Q: What does PBE give for RhCo3 in R-3m?
A: The density of states N(E) averaged over approximately E$_{F}$ ± 0.2 eV is 1.239 states/eV per atom, the average band velocity magnitude at E$_{F}$ is 2.948 10⁵ m/s, the spin polarization around the Fermi energy is -54.02 % and the maximum atom-resolved spin moment is 1.799 μB.